Ag2CuNb (P4/mmm, tetragonal) | HSE (remark: without LO-TO splitting) | highest-frequency Γ mode without LO–TO splitting: 188 cm-1
GeIrTi (P-6m2, hexagonal), +1.5% axial strain along [0001] at fixed cross-section | HSE | mean density of states in a window of roughly ±0.2 eV centred on EF: 0.550 states/eV per atom | Fermi-surface average of vF: 5.110 10⁵ m/s | energy difference ΔE with respect to the unstrained lattice: 3.334 meV per atom | σ (uniaxial, tension positive): 4.953 GPa